{"compound": "a-InGaZnO (In:Ga:Zn = 5:1:6)", "system": "metal with a share of the trapped electrons at an O vacancy (charge 0)", "method": "LAK ΔSCF on r²SCAN geometries", "remark": "not checked against measurements; a learned potential made the glass; some sites may ionize in a larger cell; some sites include a lasting rearrangement of the glass", "Ga 2p XPS binding-energy shift from the element's average in the defect-free film (mean over 6 Ga-occupied sites) [eV]": -0.56, "ΔE_B(Ga 2p) relative to the Ga average in the defect-free film (minimum of 6 Ga sites) [eV]": -0.97, "Ga 2p BE shift vs. the defect-free film's Ga mean (highest of 6 sites occupied by Ga) [eV]": -0.31, "dispersion (1 s.d.) of gallium 2p core-level shifts among the 6 such sites occupied by gallium [eV]": 0.23, "In 3d XPS binding-energy shift from the element's average in the defect-free film (mean over 15 In-occupied sites) [eV]": -0.32, "ΔE_B(In 3d) relative to the In average in the defect-free film (minimum of 15 In sites) [eV]": -0.78}
{"compound": "underdense amorphous InGaZnO₄ of density 4.75 g/cm³", "system": "Ga atom (neighbours O at 1.78, 1.88, 1.89 and 1.92 Å; nearest metal Ga at 2.97 Å; 2.87 Å from the defect) at interstitial H (charge +1; as a hydroxyl; nearest metals Ga at 2.3 Å, Ga at 2.6 Å, In at 2.7 Å, Ga at 2.9 Å and Ga at 3.1 Å)", "method": "LAK ΔSCF on r²SCAN geometries", "remark": "not checked against measurements; a learned potential made the glass; includes a lasting rearrangement of the glass; without the cell's charged background, about 0.2 eV higher per unit of positive charge", "XPS chemical shift ΔE_b of the Ga 2p level relative to its mean in the defect-free film [eV]": 0.24}
{"compound": "amorphous Ga-Zn mixed oxide with a molar Ga-to-Zn ratio of 1:1", "system": "Ga atom (neighbours O at 1.88, 1.88, 1.88 and 1.89 Å; nearest metal Ga at 3.12 Å), non-defective cell, melt-quench realization 1", "method": "HSE06 ΔSCF on r²SCAN geometries", "remark": "not checked against measurements; a learned potential made the glass", "XPS chemical shift ΔE_b of the Ga 2p level relative to its mean in the defect-free film [eV]": 0.33}
{"compound": "a-InGaZnO (In:Ga:Zn = 1:1:2)", "system": "nearest metal to an H on metal at interstitial H (charge -1)", "method": "HSE06 ΔSCF on r²SCAN geometries", "remark": "not checked against measurements; a learned potential made the glass; without the cell's charged background, about 0.2 eV higher per unit of positive charge; some sites include a lasting rearrangement of the glass; most sites probably have a lower form", "Ga 2p XPS binding-energy shift from the element's average in the defect-free film (mean over 5 Ga-occupied sites) [eV]": -0.12, "ΔE_B(Ga 2p) relative to the Ga average in the defect-free film (minimum of 5 Ga sites) [eV]": -0.37, "Ga 2p BE shift vs. the defect-free film's Ga mean (highest of 5 sites occupied by Ga) [eV]": 0.20, "Zn 2p XPS binding-energy shift from the element's average in the defect-free film (mean over 14 Zn-occupied sites) [eV]": 0.05, "ΔE_B(Zn 2p) relative to the Zn average in the defect-free film (minimum of 14 Zn sites) [eV]": -0.30, "Zn 2p BE shift vs. the defect-free film's Zn mean (highest of 14 sites occupied by Zn) [eV]": 0.73}
{"compound": "amorphous Ga-Zn mixed oxide with a molar Ga-to-Zn ratio of 2:1", "system": "Ga atom (neighbours O at 1.80, 1.88, 1.88 and 1.90 Å; nearest metal Zn at 3.04 Å), non-defective cell, melt-quench realization 2", "method": "LAK ΔSCF on r²SCAN geometries", "remark": "not checked against measurements; a learned potential made the glass", "XPS chemical shift ΔE_b of the Ga 2p level relative to its mean in the defect-free film [eV]": -0.19}
{"compound": "amorphous In-Ga mixed oxide with a molar In-to-Ga ratio of 1:1", "system": "nearest metal to an H on metal at an O vacancy holding one H (charge +1)", "method": "r²SCAN ΔSCF", "remark": "not checked against measurements; a learned potential made the glass; without the cell's charged background, about 0.2 eV higher per unit of positive charge; some sites include a lasting rearrangement of the glass", "Ga 2p XPS binding-energy shift from the element's average in the defect-free film (mean over 8 Ga-occupied sites) [eV]": 0.04, "ΔE_B(Ga 2p) relative to the Ga average in the defect-free film (minimum of 8 Ga sites) [eV]": -0.26, "Ga 2p BE shift vs. the defect-free film's Ga mean (highest of 8 sites occupied by Ga) [eV]": 0.30, "mean Ga 2p binding-energy shift of the 4 sites coordinated by 3 O and 1 H, referenced to the mean for Ga in the defect-free film [eV]": 0.01, "mean Ga 2p binding-energy shift of the 4 sites coordinated by 4 O and 1 H, referenced to the mean for Ga in the defect-free film [eV]": 0.06, "In 3d XPS binding-energy shift from the element's average in the defect-free film (mean over 4 In-occupied sites) [eV]": 0.09}
{"compound": "CuAu-type In₀.₅Ga₀.₅As", "system": "H–vacancy complex (Hᵢ–V_Ga), In and Ga in alternate (001) planes (the real alloy is mostly random), charge -2, atom: Ga with 4 As at 2.42 to 2.52 Å, 4.1 Å from the defect", "method": "HSE06 ΔSCF on r²SCAN geometries", "remark": "such values missed their lab check, which had only other elements; one k-point can split like atoms by about 0.3 eV", "ΔE_B(Ga 2p) relative to the perfect crystal [eV]": -0.61}
{"compound": "amorphous In-Ga oxide (In:Ga = 1:2)", "system": "Ga atom (neighbours O at 1.88, 1.94, 1.94, 1.97 and 1.98 Å; nearest metal In at 3.01 Å; 3.2 Å from the defect) at interstitial H (charge +1; as a hydroxyl; nearest metals Ga at 2.3 Å, In at 2.5 Å, Ga at 2.7 Å, Ga at 2.8 Å and In at 3.1 Å)", "method": "HSE06 ΔSCF on r²SCAN geometries", "remark": "not checked against measurements; a learned potential made the glass; without the cell's charged background, about 0.2 eV higher per unit of positive charge", "XPS chemical shift ΔE_b of the Ga 2p level relative to its mean in the defect-free film [eV]": -0.12}
{"compound": "α-gallium mononitride", "system": "O interstitial (Oᵢ), charge -2, atom: Ga with 1 O at 1.89 Å and 4 N at 2.02 to 2.05 Å, 1.9 Å from the defect", "method": "r²SCAN ΔSCF", "remark": "such values missed their lab check, which had only other elements", "ΔE_B(Ga 2p) relative to the perfect crystal [eV]": -1.34, "initial-state contribution to the Ga 2p core-level shift relative to the perfect crystal [eV]": -1.40, "ΔE_B(Ga 2p) due to final-state effects (vs. the pristine host) [eV]": 0.06}
{"compound": "SiO2 on the polar faces of GaN", "system": "Ga atom (bonded to 3 N at 1.93 to 1.95 Å; 1.9 Å from the defect's centre; 5.9 Å into the GaN from the interface at the Ga face (0001) of GaN) at an N vacancy (charge +1; 5.9 Å into the GaN from the interface at the N face (000-1) of GaN) in a stack", "method": "r²SCAN ΔSCF on HSE06 geometries", "remark": "atoms' shifts narrowly missed their lab check; one small model of the interface", "shift in the gallium 2p core-electron binding energy from its mean inside the pristine GaN [eV]": 0.57}
{"compound": "amorphous Ga-Zn mixed oxide with a molar Ga-to-Zn ratio of 1:5", "system": "Ga atom (neighbours O at 1.82, 1.84 and 1.88 Å; H at 1.64 Å; nearest metal Zn at 2.97 Å; 1.64 Å from the defect) at an O vacancy holding one H (charge +1; as H on metal; the missing O was bonded to 1 Ga and 2 Zn; nearest metals Ga at 1.9 Å, Zn at 2.0 Å, Zn at 2.6 Å, Zn at 2.8 Å and Zn at 2.9 Å)", "method": "LAK ΔSCF on r²SCAN geometries", "remark": "not checked against measurements; a learned potential made the glass; includes a lasting rearrangement of the glass; without the cell's charged background, about 0.2 eV higher per unit of positive charge", "XPS chemical shift ΔE_b of the Ga 2p level relative to its mean in the defect-free film [eV]": 0.26}
{"compound": "amorphous Ga₂O₃ (a-Ga₂O₃)", "system": "Ga atom (neighbours O at 1.87, 1.88, 2.09 and 2.10 Å; H at 1.62 Å; nearest metal Ga at 3.03 Å; 1.62 Å from the defect) at an O vacancy holding two H (charge 0; as two H on metals; the missing O was bonded to 3 Ga; nearest metals Ga at 1.8 Å, Ga at 1.8 Å, Ga at 2.5 Å, Ga at 3.1 Å and Ga at 3.5 Å)", "method": "r²SCAN ΔSCF", "remark": "not checked against measurements; a learned potential made the glass", "XPS chemical shift ΔE_b of the Ga 2p level relative to its mean in the defect-free film [eV]": 0.60}
{"compound": "amorphous In-Ga-Zn oxide (In:Ga:Zn = 4:1:1)", "system": "Ga atom (neighbours O at 1.81, 1.81, 1.87 and 1.88 Å; nearest metal Ga at 3.11 Å), defect-free, quenched sample 2", "method": "r²SCAN ΔSCF", "remark": "not checked against measurements; a learned potential made the glass", "XPS chemical shift ΔE_b of the Ga 2p level relative to its mean in the defect-free film [eV]": -0.13}
{"compound": "a-InGaZnO (In:Ga:Zn = 2:1:1)", "system": "Ga atom (neighbours O at 1.82, 1.85 and 1.92 Å; H at 1.61 Å; nearest metal Zn at 2.79 Å; 1.61 Å from the defect) at an O vacancy holding one H (charge +1; as H on metal; the missing O was bonded to 1 Ga and 2 Zn; nearest metals Ga at 1.9 Å, Zn at 2.0 Å, Zn at 2.8 Å, Zn at 3.0 Å and Zn at 3.3 Å)", "method": "r²SCAN ΔSCF", "remark": "not checked against measurements; a learned potential made the glass; without the cell's charged background, about 0.2 eV higher per unit of positive charge", "XPS chemical shift ΔE_b of the Ga 2p level relative to its mean in the defect-free film [eV]": 0.60}
{"compound": "a-InGaZnO (In:Ga:Zn = 1:2:1)", "system": "Ga atom (neighbours O at 1.82, 1.83, 1.91 and 1.94 Å; nearest metal Zn at 3.16 Å), non-defective cell, melt-quench realization 4", "method": "r²SCAN ΔSCF", "remark": "not checked against measurements; a learned potential made the glass", "XPS chemical shift ΔE_b of the Ga 2p level relative to its mean in the defect-free film [eV]": 0.32}
{"compound": "zinc-blende gallium monoarsenide", "space_group": "F-43m, cubic", "system": "vacancy–N complex (VAs–NAs), charge -1, atom: Ga with 1 N at 2.11 Å, 2 As at 2.54 to 2.72 Å and 1 Ga at 2.86 Å, 2.1 Å from the defect", "method": "PBEsol ΔSCF on r²SCAN geometries", "remark": "such values missed their lab check, which had only other elements; one k-point can split like atoms by about 0.3 eV", "ΔE_B(Ga 2p) relative to the perfect crystal [eV]": -0.32}
{"compound": "a-InGaZnO (In:Ga:Zn = 1:3:6)", "system": "metal with a share of the trapped electrons at an O vacancy holding one H (charge -1; with two electrons trapped on metals)", "method": "r²SCAN ΔSCF", "remark": "not checked against measurements; a learned potential made the glass; without the cell's charged background, about 0.2 eV higher per unit of positive charge; some sites may ionize in a larger cell; some sites aren't minima in HSE06; some sites include a lasting rearrangement of the glass; most sites are probably less stable than at charge +1", "Ga 2p XPS binding-energy shift from the element's average in the defect-free film (mean over 7 Ga-occupied sites) [eV]": -0.49, "ΔE_B(Ga 2p) relative to the Ga average in the defect-free film (minimum of 7 Ga sites) [eV]": -0.80, "Ga 2p BE shift vs. the defect-free film's Ga mean (highest of 7 sites occupied by Ga) [eV]": -0.20}
{"compound": "amorphous Ga-Zn mixed oxide with a molar Ga-to-Zn ratio of 1:2", "system": "Ga atom (neighbours O at 1.79, 1.84 and 1.86 Å; H at 1.65 Å; nearest metal Zn at 2.98 Å; 1.65 Å from the defect) at an O vacancy holding one H (charge +1; as H on metal; the missing O was bonded to 2 Ga and 1 Zn; nearest metals Ga at 1.8 Å, Zn at 1.9 Å, Zn at 2.5 Å, Ga at 3.2 Å and Zn at 3.6 Å)", "method": "HSE06 ΔSCF on r²SCAN geometries", "remark": "not checked against measurements; a learned potential made the glass; includes a lasting rearrangement of the glass; without the cell's charged background, about 0.2 eV higher per unit of positive charge", "XPS chemical shift ΔE_b of the Ga 2p level relative to its mean in the defect-free film [eV]": -0.04}
{"compound": "amorphous HfO₂ film on amorphous InGaZn₄O₇", "system": "Ga atom (bonded to 3 O at 1.88 to 1.94 Å and 1 N at 1.90 Å; bonded to the added N; at the interface) at an O vacancy with 2 N in place of 2 O beside it (charge 0; 1.1 Å into the amorphous InGaZn4O7 from the interface) in a stack", "method": "HSE06 ΔSCF", "remark": "atoms' shifts narrowly missed their lab check; one small model of the interface; includes a wider rearrangement of the stack", "Ga 2p core-level shift with respect to the mean binding energy in the interior of a-InGaZn₄O₇ without the defect [eV]": -0.66}
{"compound": "a-InGaZnO (In:Ga:Zn = 2:2:1)", "system": "Ga atom (with a share of the trapped electrons; neighbours O at 1.95, 2.03 and 2.03 Å; nearest metal Zn at 2.50 Å; 2.89 Å from the defect) at interstitial H (charge -1; as a hydroxyl; nearest metals Zn at 2.5 Å, In at 2.7 Å, In at 2.8 Å, Ga at 2.9 Å and Zn at 2.9 Å)", "method": "HSE06 ΔSCF on r²SCAN geometries", "remark": "not checked against measurements; a learned potential made the glass; it may ionize in a larger cell; metals trap two of the electrons, and in HSE06 such forms are almost never as stable as charge +1; includes a lasting rearrangement of the glass; without the cell's charged background, about 0.2 eV higher per unit of positive charge", "XPS chemical shift ΔE_b of the Ga 2p level relative to its mean in the defect-free film [eV]": -0.57}
{"compound": "a-InGaZnO (In:Ga:Zn = 10:1:1)", "system": "Ga atom (neighbours O at 1.82, 1.82, 1.89 and 1.89 Å; nearest metal In at 3.04 Å), non-defective cell, melt-quench realization 1", "method": "HSE06 ΔSCF on r²SCAN geometries", "remark": "not checked against measurements; a learned potential made the glass", "XPS chemical shift ΔE_b of the Ga 2p level relative to its mean in the defect-free film [eV]": 0.46}
{"compound": "Al₂O₃/cation-terminated In₀.₅Ga₀.₅As(001)", "system": "Ga atom (bonded to 3 As at 2.38 to 2.44 Å; 3.2 Å from the defect's centre; 3.9 Å into the In0.5Ga0.5As from the interface) at an As vacancy (charge +1; 1.9 Å into the In0.5Ga0.5As from the interface) in a stack", "method": "PBEsol ΔSCF on HSE06 geometries", "remark": "atoms' shifts narrowly missed their lab check; one small model of the interface; the alloy is an ordered stand-in", "shift in the gallium 2p core-electron binding energy from its mean inside the pristine In₀.₅Ga₀.₅As [eV]": 0.35, "Ga 2p ΔBE (initial-state part, ref. mean BE inside In₀.₅Ga₀.₅As without the defect) [eV]": 0.38, "Ga 2p CLS, final-state term (zero at the mean line inside defect-free In₀.₅Ga₀.₅As) [eV]": -0.03}